ωB97M-V/SMD//B3LYP-D4 gives the second transition state in the aqueous cleavage of the Si-N bond of Si(CH3)2(NH2)-NHSiH3 (a cluster model of SiCN) by acid hydrolysis with H3O⁺ (3 further explicit waters, etchant at 1 mol/L, associative path; at this point: H transfer) a Si-N Wiberg bond order (bond to the leaving group) of 0.67, an intrinsic atomic orbital charge on the central Si of 1.58 e and an intrinsic atomic orbital charge on the leaving N of -1.07 e.